Simulation summary

SrPt₂Ge (Pnma); r²SCAN; number of 5d electrons per platinum atom in filled states 9.2; DOS-weighted average of E − E_F over occupied Pt 5d states -3.02 eV; number of 4s electrons per germanium atom in filled states 1.5; DOS-weighted average of E − E_F over occupied Ge 4s states -9.23 eV; number of 4p electrons per germanium atom in filled states 3.1; DOS-weighted average of E − E_F over occupied Ge 4p states -3.64 eV
CaV₂O(PO₄)₂ (Pnma); r²SCAN+U; number of 3d electrons per vanadium atom in filled states 3.1; centre of gravity of the occupied V 3d states with respect to the top of the valence band -2.59 eV; number of 3p electrons per phosphorus atom in filled states 1.0; centre of gravity of the occupied P 3p states with respect to the top of the valence band -7.36 eV; number of 2p electrons per oxygen atom in filled states 5.1; centre of gravity of the occupied O 2p states with respect to the top of the valence band -4.99 eV
VWMo (Amm2); r²SCAN; number of 3d electrons per vanadium atom in filled states 3.9; DOS-weighted average of E − E_F over occupied V 3d states -1.63 eV; number of 5d electrons per tungsten atom in filled states 5.0; DOS-weighted average of E − E_F over occupied W 5d states -2.56 eV; number of 4d electrons per molybdenum atom in filled states 5.3; DOS-weighted average of E − E_F over occupied Mo 4d states -2.56 eV
SrAuZnSn₂ (I-4m2); r²SCAN; number of 5p electrons per tin atom in filled states 3.5; DOS-weighted average of E − E_F over occupied Sn 5p states -2.95 eV
C₁₄H₁₆N₄S₂Si (P-1); r²SCAN+rVV10; number of 2p electrons per nitrogen atom in filled states 3.4; centre of gravity of the occupied N 2p states with respect to the top of the valence band -6.58 eV; number of 1s electrons per hydrogen atom in filled states 0.7; centre of gravity of the occupied H 1s states with respect to the top of the valence band -6.50 eV; number of 3p electrons per silicon atom in filled states 1.6; centre of gravity of the occupied Si 3p states with respect to the top of the valence band -5.51 eV
CsInH (R-3m); r²SCAN+rVV10; number of 5p electrons per cesium atom in filled states 5.9; DOS-weighted average of E − E_F over occupied Cs 5p states -10.26 eV; number of 5s electrons per indium atom in filled states 1.2; DOS-weighted average of E − E_F over occupied In 5s states -5.38 eV; number of 5p electrons per indium atom in filled states 2.2; DOS-weighted average of E − E_F over occupied In 5p states -2.30 eV
Sr4Pt4Si (P42/n); r²SCAN; number of 5d electrons per platinum atom in filled states 9.3; DOS-weighted average of E − E_F over occupied Pt 5d states -3.11 eV; number of 3p electrons per silicon atom in filled states 3.0; DOS-weighted average of E − E_F over occupied Si 3p states -4.01 eV
Cr2PSe6 (P-31m); r²SCAN+rVV10; number of 3d electrons per chromium atom in filled states 4.8; DOS-weighted average of E − E_F over occupied Cr 3d states -1.88 eV; number of 3p electrons per phosphorus atom in filled states 2.9; number of 4p electrons per selenium atom in filled states 4.4; DOS-weighted average of E − E_F over occupied Se 4p states -2.62 eV
LaMgGe (P4/nmm); r²SCAN; number of 5d electrons per lanthanum atom in filled states 2.3; DOS-weighted average of E − E_F over occupied La 5d states -2.11 eV; number of 4f electrons per lanthanum atom in filled states 0.1; DOS-weighted average of E − E_F over occupied La 4f states -1.71 eV; number of 4s electrons per germanium atom in filled states 1.5; DOS-weighted average of E − E_F over occupied Ge 4s states -8.81 eV
AlCrSnO6 (P42nm); r²SCAN+U; number of 3p electrons per aluminum atom in filled states 0.6; DOS-weighted average of E − E_F over occupied Al 3p states -4.48 eV; number of 3d electrons per chromium atom in filled states 3.9; DOS-weighted average of E − E_F over occupied Cr 3d states -3.89 eV; number of 5s electrons per tin atom in filled states 0.6; DOS-weighted average of E − E_F over occupied Sn 5s states -7.02 eV
La4Mg3 (I4/mmm); r²SCAN; number of 5d electrons per lanthanum atom in filled states 2.5; DOS-weighted average of E − E_F over occupied La 5d states -0.90 eV; number of 4f electrons per lanthanum atom in filled states 0.1; DOS-weighted average of E − E_F over occupied La 4f states -0.54 eV
δ-potassium hexafluoroaluminate; r²SCAN; number of 3p electrons per potassium atom in filled states 6.0; centre of gravity of the occupied K 3p states with respect to the top of the valence band -9.81 eV; number of 3p electrons per aluminum atom in filled states 0.5; centre of gravity of the occupied Al 3p states with respect to the top of the valence band -2.51 eV; number of 2p electrons per fluorine atom in filled states 5.8; centre of gravity of the occupied F 2p states with respect to the top of the valence band -1.23 eV
GdCu₃(OH)₆Cl₃ (P-3m1); r²SCAN+U; number of 2p electrons per oxygen atom in filled states 5.1; centre of gravity of the occupied O 2p states with respect to the top of the valence band -3.74 eV; number of 1s electrons per hydrogen atom in filled states 0.3; centre of gravity of the occupied H 1s states with respect to the top of the valence band -5.99 eV; number of 3p electrons per chlorine atom in filled states 5.6; centre of gravity of the occupied Cl 3p states with respect to the top of the valence band -0.99 eV
C₁₇H₁₃FN₂OS (P-1); r²SCAN+rVV10; number of 2p electrons per carbon atom in filled states 2.7; centre of gravity of the occupied C 2p states with respect to the top of the valence band -5.18 eV; number of 1s electrons per hydrogen atom in filled states 0.7; centre of gravity of the occupied H 1s states with respect to the top of the valence band -6.07 eV; number of 2p electrons per oxygen atom in filled states 4.6; centre of gravity of the occupied O 2p states with respect to the top of the valence band -3.70 eV
Ti2NbIr (Ama2); r²SCAN; number of 3d electrons per titanium atom in filled states 2.9; DOS-weighted average of E − E_F over occupied Ti 3d states -1.46 eV; number of 4d electrons per niobium atom in filled states 4.4; DOS-weighted average of E − E_F over occupied Nb 4d states -2.01 eV; number of 5d electrons per iridium atom in filled states 7.9; DOS-weighted average of E − E_F over occupied Ir 5d states -3.22 eV
NbNiIn (I4mm); r²SCAN; number of 5p electrons per indium atom in filled states 2.3; DOS-weighted average of E − E_F over occupied In 5p states -3.59 eV
TlSbO₃ (P6₃22); r²SCAN+rVV10; number of 6s electrons per thallium atom in filled states 1.7; centre of gravity of the occupied Tl 6s states with respect to the top of the valence band -3.20 eV; number of 6p electrons per thallium atom in filled states 0.7; centre of gravity of the occupied Tl 6p states with respect to the top of the valence band -3.12 eV; number of 5s electrons per antimony atom in filled states 0.7; centre of gravity of the occupied Sb 5s states with respect to the top of the valence band -8.80 eV
Na₂CaMgF₆ (P2₁/c); r²SCAN; number of 2p electrons per fluorine atom in filled states 5.8; centre of gravity of the occupied F 2p states with respect to the top of the valence band -0.88 eV
EuInGe₂O₇ (C2); r²SCAN; number of 5d electrons per europium atom in filled states 1.1; centre of gravity of the occupied Eu 5d states with respect to the top of the valence band -2.76 eV; number of 4f electrons per europium atom in filled states 6.2; centre of gravity of the occupied Eu 4f states with respect to the top of the valence band -0.84 eV; number of 5s electrons per indium atom in filled states 0.5; centre of gravity of the occupied In 5s states with respect to the top of the valence band -5.14 eV
AlTi₂V₂N₃ (P6₃/mmc); r²SCAN; number of 2p electrons per nitrogen atom in filled states 4.2; DOS-weighted average of E − E_F over occupied N 2p states -6.03 eV
ZrCuGeP (P4/nmm); r²SCAN; number of 4p electrons per germanium atom in filled states 2.8; DOS-weighted average of E − E_F over occupied Ge 4p states -3.97 eV; number of 3p electrons per phosphorus atom in filled states 4.0; DOS-weighted average of E − E_F over occupied P 3p states -4.58 eV
TlSn5Br12 (C2/m); r²SCAN+rVV10; number of 4p electrons per bromine atom in filled states 5.3; DOS-weighted average of E − E_F over occupied Br 4p states -2.67 eV
ZrRuIrGa (F-43m); r²SCAN; number of 4d electrons per zirconium atom in filled states 2.9; DOS-weighted average of E − E_F over occupied Zr 4d states -3.71 eV; number of 4d electrons per ruthenium atom in filled states 7.4; DOS-weighted average of E − E_F over occupied Ru 4d states -2.77 eV; number of 5d electrons per iridium atom in filled states 8.0; DOS-weighted average of E − E_F over occupied Ir 5d states -3.70 eV
AgIrBr₆ (C2/m); r²SCAN+rVV10; number of 4d electrons per silver atom in filled states 9.6; DOS-weighted average of E − E_F over occupied Ag 4d states -3.85 eV; number of 5d electrons per iridium atom in filled states 7.5; DOS-weighted average of E − E_F over occupied Ir 5d states -2.59 eV; number of 4p electrons per bromine atom in filled states 5.2; DOS-weighted average of E − E_F over occupied Br 4p states -2.58 eV